Simulation summary

HSE06 on r2SCAN geometries predicts that an O atom (bonded to 3 In; 2.66 Å from the defect) at an O vacancy holding one H (charge +1; as H on metal; the missing O was bonded to 3 In and 1 Ga; nearest metals Ga at 1.9 Å, In at 2.2 Å, In at 2.4 Å, In at 2.6 Å and Ga at 3.6 Å) in amorphous InGaZnO4 (remark: such values missed their lab check; a learned potential made the glass) has a quadrupole coupling C_Q of ¹⁷O of 5.40 MHz.